DFT results

crystal	system	theory	remark	⁶⁷Zn C_Q [MHz]	electric-field-gradient (EFG) asymmetry η
amorphous InGaZnO$_4$ (a-InGaZnO$_4$)	Zn atom (bonded to 4 O; 3.62 Å from the defect) at interstitial H (charge -1; as a hydroxyl; nearest metals Zn at 2.5 Å, Ga at 2.6 Å, Ga at 2.6 Å, Zn at 2.7 Å and In at 3.0 Å)	DFT (r2SCAN)	such values missed their lab check; a learned potential made the glass; it may ionize in a larger cell; metals trap two of the electrons, and in HSE06 such forms are almost never as stable as charge +1; includes a lasting rearrangement of the glass; the sign means little, as η is near 1	21.5	0.95